Computed values

Q: What does r2SCAN give for a configurationally random alloy of CuGa₀.₈₇₅B₀.₁₂₅Se₂ (No. 122)?
A: The ΔHf is -0.52 eV/atom.

Q: What does r2SCAN give for Sr₄Mg₃Ag (No. 123)?
A: The ΔHf is -0.08 eV/atom.

Task: estimate the r²SCAN+rVV10 result for Bi₃TeSe₆ (No. 11).
Answer: ΔHf -0.26 eV/atom

Q: What does r²SCAN+rVV10 give for a configurationally random alloy of HgZnSe (Hg fraction 0.629) (No. 216)?
A: The ΔHf is -0.44 eV/atom.